With r²SCANh, we obtain for α-SrTa₂O₆ an ε∞ of 4.26, a lowest zone-center optical phonon frequency of 44 1/cm and a wavenumber of the highest vibrational mode at the Brillouin zone center with TO–LO splitting of 925 1/cm.
With HSE06, on the structure from r²SCAN+U, we obtain for Fe1 O13 Te6 (R-3, No. 148) an ε∞ of 4.65.
Calculations on Cl6 Se1 Tl2 (Fm-3m, No. 225) with HSEsol yield an ε∞ of 4.36, a lowest zone-center optical phonon frequency of 24 1/cm and a wavenumber of the highest vibrational mode at the Brillouin zone center with TO–LO splitting of 324 1/cm.
Calculations on chalcopyrite AgAlS₂ (I-42d, No. 122) with B3LYP yield an ε∞ of 4.89, a lowest zone-center optical phonon frequency of 47 1/cm and a wavenumber of the highest vibrational mode at the Brillouin zone center with TO–LO splitting of 477 1/cm.
With r2SCAN meta-GGA, we obtain for Cu1 O2 Rb1 (Cmcm, No. 63) an ε∞ of 3.59, a lowest zone-center optical phonon frequency of 73 1/cm, a wavenumber of the highest vibrational mode at the Brillouin zone center with TO–LO splitting of 705 1/cm, a lowest polar transverse optical phonon frequency ωTO of 73 1/cm and a static birefringence Δn(0) of 1.044.
With r2SCAN meta-GGA, we obtain for LuGaO3 (P63cm) an ε∞ of 3.97, a lowest zone-center optical phonon frequency of 76 1/cm, a wavenumber of the highest vibrational mode at the Brillouin zone center with TO–LO splitting of 720 1/cm and a mean polar phonon frequency of 301 1/cm.
With HSE06 hybrid DFT, we obtain for SrCu2O2 (I41/amd) an ε∞ of 4.75, a lowest zone-center optical phonon frequency of 68 1/cm and a wavenumber of the highest vibrational mode at the Brillouin zone center with TO–LO splitting of 651 1/cm.
Calculations on benitoite-type BaSi₄O₉ with r2SCAN meta-GGA yield an ε∞ of 2.75, a lowest zone-center optical phonon frequency of 78 1/cm and a wavenumber of the highest vibrational mode at the Brillouin zone center with TO–LO splitting of 1176 1/cm.
With r2SCAN meta-GGA, we obtain for Ba3 Ni1 O4 (Pbam, No. 55) an ε∞ of 6.11, a lowest zone-center optical phonon frequency of -32 1/cm and a wavenumber of the highest vibrational mode at the Brillouin zone center with TO–LO splitting of 541 1/cm.
With PBE0, we obtain for O4 Sn1 Zr1 (P2/c, No. 13) an ε∞ of 4.11, a lowest zone-center optical phonon frequency of 139 1/cm and a wavenumber of the highest vibrational mode at the Brillouin zone center with TO–LO splitting of 766 1/cm.
With r²SCANh, we obtain for Cd2Zn2TeSe3 (C2) an ε∞ of 6.44, a lowest zone-center optical phonon frequency of 50 1/cm and a wavenumber of the highest vibrational mode at the Brillouin zone center with TO–LO splitting of 231 1/cm.
Calculations on Ge1 Na2 O4 Zn1 (Pc, No. 7) with r²SCANh yield an ε∞ of 2.76, a lowest zone-center optical phonon frequency of 101 1/cm and a wavenumber of the highest vibrational mode at the Brillouin zone center with TO–LO splitting of 813 1/cm.
With r2SCAN meta-GGA, we obtain for Ti2Sn3O10 (Cmm2) an ε∞ of 5.03, a lowest zone-center optical phonon frequency of 35 1/cm, a wavenumber of the highest vibrational mode at the Brillouin zone center with TO–LO splitting of 781 1/cm and a mean polar phonon frequency of 44 1/cm.
Calculations on Mg4 Mn1 Se5 (I-4, No. 82) with HSE06, on the structure from r²SCAN+rVV10 yield an ε∞ of 4.44.
Calculations on Cr2 O11 Ta2 (R-3m, No. 166) with r2SCAN meta-GGA yield an ε∞ of 4.54, a lowest zone-center optical phonon frequency of -26 1/cm and a wavenumber of the highest vibrational mode at the Brillouin zone center with TO–LO splitting of 1102 1/cm.
With HSE06, on the structure from r²SCAN+U, we obtain for Fe1 O6 V2 (C2/m, No. 12) an ε∞ of 5.08.
Calculations on tetragonal BaO₂ (I4/mmm, No. 139) with r2SCAN meta-GGA yield an ε∞ of 3.36, a lowest zone-center optical phonon frequency of 169 1/cm and a wavenumber of the highest vibrational mode at the Brillouin zone center with TO–LO splitting of 908 1/cm.
Calculations on Be1 Te2 Zn1 (P-4m2, No. 115) with HSEsol yield an ε∞ of 7.18, a lowest zone-center optical phonon frequency of 77 1/cm and a wavenumber of the highest vibrational mode at the Brillouin zone center with TO–LO splitting of 497 1/cm.
With HSE06, on the structure from r²SCAN, we obtain for BaGd2O4 (Pnma) an ε∞ of 3.95.
Calculations on cubic SrTiO3 (Pm-3m) with r²SCANh yield an ε∞ of 5.23, a lowest zone-center optical phonon frequency of -85 1/cm and a wavenumber of the highest vibrational mode at the Brillouin zone center with TO–LO splitting of 788 1/cm. Experiment gives it an electronic permittivity of 6.1 (refractive index squared).
Calculations on Cu1 Ga1 Se1 Te1 (Cc, No. 9) with r²SCANh yield an ε∞ of 9.10, a lowest zone-center optical phonon frequency of 64 1/cm and a wavenumber of the highest vibrational mode at the Brillouin zone center with TO–LO splitting of 254 1/cm.
Calculations on O6 Sc1 V2 (Cm, No. 8) with HSE06, on the structure from r²SCAN+U yield an ε∞ of 4.10.
Calculations on In1 Sc1 Se2 (R-3m, No. 166) with r2SCAN meta-GGA yield an ε∞ of 10.78.
With r2SCAN meta-GGA, we obtain for LiInSiO4 (Pnma) an ε∞ of 3.13, a min. optical phonon freq. of 88 1/cm, a wavenumber of the highest vibrational mode at the Brillouin zone center with TO–LO splitting of 1070 1/cm and a polar coupling factor 1/ε(∞) − 1/ε(0) of 0.2109.